Computed values

RPBE gives Si dangling-bond defect backed by Ge, O and Si, one each, near the interface of HfO2/SiO2 on Si0.75Ge0.25(001) strained to Si (0.6 Å into the Si0.75Ge0.25 from interface 1, the upper (001) face of Si0.75Ge0.25 against SiO2, total charge 0, reaction: Si• + HF → Si-F + H) (remark: one path at one site in one model; the released atom ends up bonded, not free; not checked against measurements) an energy of the transition state relative to the neutral dangling bond alone and HF in the gas of 1.12 eV, an energy of the final state relative to the neutral dangling bond alone and HF in the gas of -0.42 eV and a reaction energy from separated reactants to separated products of 0.32 eV.
RPBE gives a Si dangling bond (backed by three O) near the interface of SiO2 on Si(110) (4.3 Å into the amorphous SiO2 from interface 2, total charge 0, reaction: Si• + HF → Si-F + H) (remark: one path at one site in one model; the released atom ends up bonded, not free; may include a change elsewhere in the stack; not checked against measurements) an energy of the transition state relative to the neutral dangling bond alone and HF in the gas of 0.64 eV and a reaction energy from separated reactants to separated products of -0.58 eV.
r2SCAN+rVV10 gives an O₂Ge-back-bonded Ge dangling bond near the GeO2/Ge(001) interface of model 2 (1.1 Å into the amorphous GeO2 from interface 1, total charge 0, reaction: Ge• + HF → Ge-F + H) (remark: one path at one site in one model; a route with other bond changes is lower; an end point may not be fully relaxed; more than one step, with one saddle converged; not checked against measurements) an energy of the transition state relative to the neutral dangling bond alone and HF in the gas of 1.24 eV.
HSE06 predicts that a Si dangling bond back-bonded to three N atoms near the interface of Si3N4 on the polar faces of GaN (5.1 Å into the amorphous Si3N4 from interface 2, the N face, (000-1), of GaN against Si3N4, total charge 0, reaction: Si• + HF → Si-F + H) (remark: one path at one site in one model; a higher saddle may be missing; more than one step, with one saddle converged; not checked against measurements) has an energy of the transition state relative to the neutral dangling bond alone and HF in the gas of 0.27 eV.
HSE06 gives a Si dangling bond with three Si back-bonds in the near-interface region of Si(001) covered by Al2O3 (0.5 Å into the Si from interface 2, the lower (001) face of Si against Al2O3, total charge 0, reaction: Si• + HF → Si-F + H) (remark: one path at one site in one model; the released atom ends up bonded, not free; an end point may not be fully relaxed; more than one step, with one saddle converged; not checked against measurements) an energy of the transition state relative to the neutral dangling bond alone and HF in the gas of 0.31 eV.
RPBE gives a Si dangling bond (backed by three Si) near the interface of HfO2/SiO2 on Si(001) (0.6 Å into the Si from interface 4, the lower (001) face of Si against SiO2, total charge 0, reaction: Si• + HF → Si-F + H) (remark: one path at one site in one model; the released atom ends up bonded, not free; not checked against measurements) an energy of the transition state relative to the neutral dangling bond alone and HF in the gas of 1.47 eV, an energy of the final state relative to the neutral dangling bond alone and HF in the gas of 0.39 eV and a reaction energy from separated reactants to separated products of 0.96 eV.
HSE06 predicts that a Si dangling bond back-bonded to three N atoms near the interface of Si3N4 on the polar faces of Al0.25Ga0.75N (5.1 Å into the amorphous Si3N4 from interface 2, the N face, (000-1), of Al0.25Ga0.75N against Si3N4, total charge 0, reaction: Si• + HF → Si-F + H) (remark: one path at one site in one model; a higher saddle may be missing; more than one step, with one saddle converged; not checked against measurements) has an energy of the transition state relative to the neutral dangling bond alone and HF in the gas of 0.30 eV.
r2SCAN+rVV10 predicts that a Si dangling bond backed by three C near the nitrided SiO2/4H-SiC interface on the polar faces (0.7 Å into the 4H-SiC from interface 1, the Si face, (0001), of 4H-SiC against nitrided SiO2, total charge 0, reaction: Si• + HF → Si-F + H) (remark: one path at one site in one model; not checked against measurements) has an energy of the transition state relative to the neutral dangling bond alone and HF in the gas of 0.74 eV and a reaction energy from separated reactants to separated products of -0.68 eV.